First-principles data

## LaFe6Co6B6 (R-3m)
DFT-r2SCAN results
computed band gap: 0.00 eV